When Al2MgAs2Se (Pmn21, orthorhombic) (temperature: 300) is calculated with Boltzmann equation in r²SCAN+rVV10, the mean phonon thermal conductivity κ_ph at 300 K calculated using r2SCAN with van der Waals corrections is 20.1 W m⁻¹ K⁻¹ and the mean phonon Γ/ω at 300 K (r2SCAN BTE) is 0.41 %.
In experiments on PbSe (Fm-3m), the band gap is 0.26 eV (halite, 298 K). We ran HSE06 hybrid DFT on B1 PbSe and found that its calculated E_gap is 0.79 eV.